With r²SCAN+rVV10 on rescaled PBEsol geometries, we obtain for adsorbed S* on the (111) facet of nickel (#225) (close-packed B step (triangular riser) of the non-reconstructed (332) vicinal face, 11.3 Å terrace width, S line density 1 per 7.3 Å of step) (remark: not checked against measurements; a single point with large forces left, so relaxing it would change the energy) a binding energy to the step (from its best terrace site to its best step site, positive if it gathers at steps) of 0.36 eV, a change in the step energy per length (on moving the S from the terrace to the step) of -49 meV/Å, a log10 of the ratio of its best step site's occupancy to its best terrace site's (dilute Boltzmann estimate at 25 °C) of 6.1, a log10 of the ratio of its best step site's occupancy to its best terrace site's (dilute Boltzmann estimate at 200 °C) of 3.8 and a log10 of the ratio of its best step site's occupancy to its best terrace site's (dilute Boltzmann estimate at 400 °C) of 2.7.
With HSE06 on r²SCAN geometries, we obtain for an O atom (bonded to 2 Ga and 1 Zn; 3.24 Å from the defect) at an O vacancy holding one H (charge -1; as H on metal; the missing O was bonded to 3 Ga; nearest metals Ga at 1.3 Å, Ga at 2.0 Å, Ga at 2.4 Å, Ga at 3.0 Å and Ga at 3.5 Å) in amorphous Ga-Zn oxide (Ga:Zn = 5:1) (remark: such values missed their lab check; a learned potential made the glass; metals trap two of the electrons, and in HSE06 such forms are almost never as stable as charge +1) a quadrupole coupling C_Q of ¹⁷O of 5.86 MHz.
Calculations on gaseous GeMe(OH)2 (name: dihydroxo(methyl)germanium) with ωB97X-D3(BJ) yield a Hirshfeld charge on the Ge atom of 0.40 e, a Hirshfeld charge on the methyl ligand of -0.04 e, a least positive Hirshfeld charge on one hydroxo ligand of -0.19 e, a most positive Hirshfeld charge on one hydroxo ligand of -0.17 e, a Hirshfeld spin population on the Ge atom of 0.64 and a Hirshfeld spin population on the methyl ligand of 0.16.
With r²SCAN, we obtain for an In atom (bonded to 6 O and 1 H; to 6 O without the defect; 2.30 Å from the defect) at interstitial H (charge -1; as H on metal; nearest metals Ga at 1.7 Å, Ga at 2.2 Å, In at 2.3 Å, In at 2.9 Å and Ga at 3.1 Å) in amorphous In-Ga-O with In:Ga = 1:1 (remark: not checked against measurements; a learned potential made the glass; usually not the lowest form at this charge; includes a lasting rearrangement of the glass; without the cell's charged background, about 0.2 eV higher per unit of positive charge; with the core hole its sign may differ) an initial-state In 1s binding-energy shift (relative to its element's mean in the defect-free film) of -0.21 eV and an initial-state In 1s binding-energy shift (relative to the same atom without the defect) of -0.12 eV.
Calculations on acetone adsorbed on amorphous SiO2 with 2.1 OSiMe3 and 2.1 OH per nm² (coverage 0.69 per nm², reacted: C4H9O (with CH3 from the surface, on Si)) with HSE06-D3//r²SCAN+rVV10 (remark: not checked against measurements; one small patch, and a learned potential made the glass; the surface is metastable, as it has a lower form; other products may be lower) yield a reactive adsorption energy from the gas (negative if exothermic) of -1.64 eV.
With B2GP-PLYP-D3(BJ)//ωB97X-D3(BJ), we obtain for gaseous C2F3Br (name: bromotrifluoroethylene) (remark: not checked against measurements) an adiabatic electron affinity of 0.64 eV and an anion vertical detachment energy of 2.92 eV.
Calculations on an O atom (neighbours Ga at 1.93 Å (which has 4 O), In at 2.20 Å (5 O), In at 2.26 Å (5 O), In at 2.28 Å (5 O); 2.64 Å from the defect) at an O vacancy holding one H (charge -1; as H on metal; the missing O was bonded to 2 In and 1 Ga; nearest metals Ga at 1.8 Å, In at 2.2 Å, In at 2.5 Å, Ga at 3.2 Å and In at 3.5 Å) in amorphous InGaZnO4 of low density (5.24 g/cm³) with LAK on r²SCAN geometries (remark: such values missed their lab check; a learned potential made the glass; metals trap two of the electrons, and in HSE06 such forms are almost never as stable as charge +1; includes a lasting rearrangement of the glass; the sign means little, as η is near 1) yield a quadrupole coupling C_Q of ¹⁷O of -2.21 MHz and a field-gradient asymmetry η of 0.96.
Calculations on a Fe interstitial defect (Feᵢ) in monoclinic hafnia (#14) (charge +2, spin 2, about Ci symmetry, nucleus: O with 4 Hf at 2.17 to 2.28 Å, 2.57 Å from the atom with the most spin, mean of 2 alike) with HSE06 yield an isotropic ¹⁷O hyperfine coupling a of -3.99 MHz, an axial ¹⁷O hyperfine coupling b (A∥ = a + 2b) of -1.43 MHz, a net spin on the atom (in its Voronoi cell) of 0.023 electrons, a net s spin on the atom (in its PAW sphere) of 0.002 electrons and a net p spin on the atom (in its PAW sphere) of 0.019 electrons.
With DD-PBE0 on HSE06 geometries, we obtain for a N interstitial defect (Nᵢ) in zincite (zinc oxide) (charge +2, spin 1/2, about Cs symmetry, nucleus: Zn with 4 O at 1.93 to 2.15 Å, 2.88 Å from the atom with the most spin, mean of 2 alike) (remark: this charge is never the stable one) a quadrupole coupling eQVzz/h of ⁶⁷Zn of 34.4 MHz and a net spin on the atom (in its Voronoi cell) of 0.007 electrons.
Calculations on an S atom (in C6H5S; bonded to C, and to 2 Ru of the surface) of reacted PhSH (split into C6H5S (on O and Ru) and H (on Ru)) on Ru(0001), with a quarter layer of O in hcp hollows (2×2) (coverage 0.99 per nm²) with r²SCAN ΔSCF on r²SCAN+rVV10 geometries (remark: its lab check passed, but had no case like this; other products may be lower) yield a core-level S 2p3/2 binding energy (from the Fermi level, calibrated to one measured line) of 162.15 eV.
With transition-state theory on optB88-vdW//r²SCAN+rVV10, we obtain for TiI4 adsorbed on amorphous Si₃N₄ with 4.3×10¹⁴ cm⁻² NH₂ and 4.3×10¹⁴ cm⁻² NH (cell footprint 1.16 nm², gas pressure set to 10 Pa) (remark: not checked against measurements; one patch of a glass that a learned potential made; the slab has a lower form) a log10 of the equilibrium fractional coverage by the intact molecule, ignoring reactions (250 °C) of -2.2.
With RPA+rSE@PBEsol//r²SCAN+rVV10, we obtain for a freestanding WSe₂ monolayer with adsorbed NH₃ (adsorbed as the whole molecule, 0.66 per square nanometre) (remark: not checked against measurements) an adsorption energy (negative if bound) of -0.16 eV.
Calculations on CHCHO/Cu(111) with rev-vdW-DF2 yield a net Bader charge on the adsorbate of -0.75 e, a work function change on adsorption (one adsorbate per 0.9 nm²) of -0.16 eV and a highest harmonic wavenumber of the adsorbate of 2928 cm-1.
With ωB97X-D3(BJ), we obtain for gaseous CH2NH2 (name: aminomethyl radical) a C-H bond length of 1.083 Å, a C-N distance of 1.392 Å and a N-H bond length of 1.009 Å.
With r²SCAN, we obtain for polar orthorhombic (Pca21) HfO₂ with La on 18.8% of the cation sites and compensating vacancies on 4.69% of the O sites (zero stress, single Hf₂₆La₆O₆₁ SQS, single domain, axis 1 ∥ long axis, axis 3 ∥ P (fluorite reference)) (remark: not checked against measurements; the polar phase is strongly distorted) a piezoelectric constant e33 of -0.89 C/m², a piezoelectric constant e31 of -1.12 C/m², a piezoelectric constant e32 of -0.77 C/m², a piezoelectric constant e15 of 0.05 C/m² and a piezoelectric constant e24 of 0.38 C/m².
With DD-RSH-CAM, we obtain for an Au interstitial defect (Auᵢ) in rhombohedral germanium telluride (remark: a lower state may be missing; a further charge may be stable; this method missed its lab check) a highest stable charge of 1 e and a lowest stable charge of 0.00 e.
Calculations on the reaction CH3NCH2* → CH3N* + CH2* on Ni/Si-terminated NiSi(111) with optB88-vdW//rev-vdW-DF2 (remark: the same calculation in rev-vdW-DF2 missed its lab check) yield an activation barrier from the adsorbed reactant of 1.11 eV and an energy of the transition state relative to the gas-phase reactant of -1.30 eV.
Calculations on BuSH adsorbed on bare RuAl(110) (coverage 1.00 per nm², reacted: split into C4H9S (on Ru) and H (on Ru), 1 S-H bond opened) with rev-vdW-DF2 (remark: the same calculation in r2SCAN+rVV10 missed its lab check; other products may be lower) yield a reactive adsorption energy from the gas (negative if exothermic) of -3.03 eV.
Calculations on a Zn atom (bonded to 4 O; 3.12 Å from the defect) at interstitial H (charge -1; as H on metal; nearest metals In at 1.8 Å, Zn at 1.8 Å, In at 3.0 Å, Zn at 3.1 Å and Zn at 3.2 Å) in amorphous In-Ga-Zn oxide (In:Ga:Zn = 2:1:2) with HSE06 on r²SCAN geometries (remark: such values missed their lab check; a learned potential made the glass; usually not the lowest form at this charge) yield a quadrupole coupling C_Q of ⁶⁷Zn of 25.8 MHz.
With r²SCAN+rVV10, we obtain for N₂O adsorption on TiN(111) carrying a complete O overlayer in the positions of the next N plane (adsorbed as the whole molecule, 1.08 per square nanometre) (remark: an idealized termination; at best metastable, as a reacted form is lower in r2SCAN+rVV10) a deformation energy of the surface of 0.00 eV, a deformation energy of the adsorbate of 0.00 eV, an interaction energy of the deformed adsorbate and surface of -0.21 eV, a nonlocal dispersion term of the adsorption energy of -0.14 eV, a zero-point energy change on adsorption of 0.01 eV and a highest harmonic wavenumber of the adsorbate of 2337 cm-1.
With HSE06, we obtain for a Cu atom occupying a Si lattice site (Cu_Si) in 4H-silicon carbide (4H polytype, charge -2, spin 1/2, on the hexagonal site of Si, about Cs symmetry, nucleus: Si with 4 C at 1.85 to 1.91 Å, 3.05 Å from the atom with the most spin, mean of 2 alike) a net spin on the atom (in its Voronoi cell) of 0.013 electrons, a net s spin on the atom (in its PAW sphere) of -0.001 electrons, a net p spin on the atom (in its PAW sphere) of -0.001 electrons and a net d spin on the atom (in its PAW sphere) of 0.008 electrons.
With scalar-relativistic LDA, we obtain for a free pair of neutral vanadium and germanium atoms (lowest state found, E(AB) − E(A) − E(B)) (remark: not checked against measurements) an interaction energy (0.6 Å apart) of 662.7 eV, an interaction energy (0.7 Å apart) of 392.5 eV, an interaction energy (0.8 Å apart) of 245.4 eV, an interaction energy (0.9 Å apart) of 154.8 eV, an interaction energy (1 Å apart) of 96.95 eV and an interaction energy (1.1 Å apart) of 60.20 eV.
With ωB97M-V//ωB97X-D3(BJ), we obtain for the gas-phase reaction CH3CH2OH + SiH(NH2)3 → H2 + Si(NH2)3(OCH2CH3) (second reactant: a molecular model of a hydride on nitride; surface modeled: silicon nitride) (remark: not checked against measurements) a reaction enthalpy at 298 K of -112.5 kJ/mol, a Gibbs energy of reaction at 100 °C and 1 bar of -95.5 kJ/mol, a Gibbs energy of reaction at 200 °C and 1 bar of -90.7 kJ/mol, a Gibbs energy of reaction at 300 °C and 1 bar of -86.1 kJ/mol and a Gibbs energy of reaction at 400 °C and 1 bar of -81.7 kJ/mol.
Calculations on Si–Si oxidation in SiH(SiH₃)₂–SiH₃ (Si cluster model) by CH3COOOH(aq) (single-step oxidation in 1 M etchant, 3 extra water molecules treated explicitly) with r²SCAN-D4/SMD//B3LYP-D4 (remark: this method missed its lab check) yield a Gibbs energy of the reactant complex relative to the separated reactants (25 °C) of 22.1 kJ/mol, a Gibbs energy of the transition state relative to the separated reactants (2 Si-O bonds form, Si-Si breaks, O-O breaks and 2 H transfers, 25 °C) of 67.4 kJ/mol and a Gibbs energy of the product complex relative to the separated reactants (25 °C) of -435.3 kJ/mol.
Calculations on the perfect 60° dislocation in CdTe (F-43m) (Burgers vector 1/2⟨110⟩, line along ⟨110⟩, glide plane (111), lowest core structure found, dipole array with cores 22 Å apart) with r²SCAN (remark: not checked against measurements) yield a prelogarithmic elastic factor of 0.210 eV/Å and an excess volume per unit length (mean of the Cd and Te cores) of -0.7 Å³/Å.
With TASK, we obtain for CaZn₅ (#191) (remark: not checked against measurements) a product ρλ of resistivity and mean free path (constant mean free path, along a) of 12.8 ×10⁻¹⁶ Ω m², a product ρλ of resistivity and mean free path (constant mean free path, along c) of 11.2 ×10⁻¹⁶ Ω m² and a product ρλ of resistivity and mean free path (constant mean free path, averaged over directions) of 12.2 ×10⁻¹⁶ Ω m².
With transition-state theory on ωB97M-V//r²SCAN+rVV10, we obtain for the reaction [C5H5N]* + MoO2Cl2 → [C5H5N]·MoO2Cl2 at a full inhibitor layer of pyridine (bound by pyridine → pyridine*; 0.9 per nm²) on amorphous Al2O3 with 7.2 OH per nm² (1.11 nm² cell, gas at 10 Pa) (remark: not checked against measurements; one patch of a glass that a learned potential made; the slab has a lower form; with estimated vibrations) a log10 of the net rate per site in s⁻¹, ignoring competing reactions (250 °C) of -4.6, a log10 of the net rate per site in s⁻¹, ignoring competing reactions (400 °C) of -1.1 and a log10 of the net rate per site in s⁻¹, ignoring competing reactions (550 °C) of -0.8.
Calculations on an In atom (neighbours O at 2.09, 2.10, 2.13, 2.19 and 2.20 Å; nearest metal In at 3.00 Å) in amorphous In-Ga-Zn oxide (In:Ga:Zn = 5:1:6) (defect-free, quenched sample 1) with LAK ΔSCF on r²SCAN geometries (remark: not checked against measurements; a learned potential made the glass) yield a core-level In 3d binding-energy shift (relative to its element's mean in the defect-free film) of 0.16 eV.
Calculations on the B(NH₂)₂ + Cl⁺ + 2e⁻ channel in the electron ionization of gas-phase BCl(NH₂)₂ with r²SCAN-D4//ωB97X-D3(BJ) (remark: not checked against measurements) yield a thermochemical threshold energy at 0 K of 18.19 eV.
With ωB97M-V/SMD//B3LYP-D4, we obtain for the aqueous cleavage of the Si-N bond of SiF3-NHSiH3 (a cluster model of silicon nitride) by OH⁻ (3 further explicit waters, etchant at 1 mol/L, an alternative to the lowest path found, associative path) (remark: this method missed its lab check; ωB97M-V's Si-N barriers are far below those from measured etch rates) a Gibbs energy barrier at 25 °C (largest rise from the reactants or any minimum reached first) of 68.0 kJ/mol.
With r²SCAN+rVV10, we obtain for an O atom (in ClMoO2; bonded to Mo; one of 2 alike) of the adsorbed product of the step O-H* + MoO2Cl2 → O-MoO2Cl* + HCl on AlN(10-10) with 1 ML of OH on Al and 1 ML of H on N (1 ML = one per top-layer atom of that element) (adsorbate coverage of 1.08 per nm²) (remark: the surface is metastable, as it has a lower form; the product may have lower forms) a bond length O-Mo of 1.69 Å and a height above the adsorbate-free surface's top heavy atom of 2.5 Å.
Calculations on O interstitial in 2:3:1 (In:Ga:Zn) amorphous In-Ga-Zn oxide (charge -2, as an oxide ion, with O bonded to Ga at 1.85 Å, Ga at 1.90 Å, Zn at 1.93 Å) with r²SCAN (remark: a learned potential made the glass) yield a highest harmonic wavenumber of the defect's atoms, with the host held of 662 cm-1 and a Bader charge of that O of -1.31 e.